Within GGA-PBE, a nanosheet of ordered HfSe1.5S0.5 is found to have an IP of 5.69 eV. Within HSE06@PBE, a trigonal MgHgZnS3(11-20) slab (P3m1, no. 156) (4.0 Å film) is found to have a calculated band gap E_g of 3.85 eV. Within HSE06@PBE, tetragonal Rb2SrZnF6 (P4/mmm, no. 123) is found to have a calculated band gap E_g of 6.91 eV. Within GGA-PBE, a cubic Rb2NiF6(110) slab (Fm-3m, no. 225) (11.9 Å film) (remark: doubtful: it includes the strain energy of another functional's geometry) is found to have a surface formation energy of 0.19 J m⁻². The O_i⁰ defect in cubic Ti4C3N (Pm-3m, no. 221) (32-atom cell) was studied in GGA-PBEsol, where its electronic DOS in a window of about ±0.4 eV centered on the Fermi energy equals 0.251 states/eV per atom. rhombohedral Na3AgO2 (R-3c, no. 167) was studied in GGA-PBE (remark: doubtful), where its hole effective mass (harmonic mean over directions) equals 2.749 m_e. monoclinic Al6As3Sb2P (Cm, no. 8) was studied in GGA-PBEsol (remark: doubtful), where its CBM effective mass equals 0.32 m_e. Al2Ga6PAs7 (Cm) was studied in GGA-PBE, where its hole effective mass (harmonic mean over directions) equals 0.106 m_e and its ΔE_mix vs. Cm Ga8PAs7 and Cm Al8PAs7 equals 4.518 meV atom⁻¹. Sc3In2AlN6 (C2/m) was studied in GGA-PBE, where its θ_D from elastic constants equals 642.9 K. Within GGA-PBE, a nanosheet of BiSb3Se6 is found to have an IP of 5.46 eV. a B20 RuSi(001) slab (11.8 Å film) was studied in PET-MAD-S 1.6 (machine-learned potential), where its surface formation energy equals 2.33 J m⁻². orthorhombic AgInBi (Imm2, no. 44) was studied in r²SCAN, where its calculated band gap E_g equals 0.00 eV.